Simulation summary

At the transition-state theory on rev-vdW-DF2//r²SCAN+rVV10 (no better than guessing on published processes) level, the initial uptake of RuO4 after the inhibitor 3-hexyne (100 Pa; a layer with a one-molecule gap in each cell wherever it stays) on bare Ru(0001) surface versus a methylated amorphous SiO2 surface used to model SiOCH, with 2.8 Si-CH3 and 1.4 OH per nm² (precursor at 10 Pa) (remark: this method missed its lab check on sticking probabilities; first steps on ideal surfaces, not a film's selectivity; one patch of a glass that a learned potential made; the slab may have a lower form; this approach missed its lab check on selectivity; uptake on Ru(0001) may be too high; uptake on SiOCH may be too low) shows a log10 of the uptake rate ratio of Ru(0001) to SiOCH at 150 °C of 13.8, a log10 of the uptake rate ratio of Ru(0001) to SiOCH at 250 °C of 11.9 and a log10 of the uptake rate ratio of Ru(0001) to SiOCH at 350 °C of 10.6.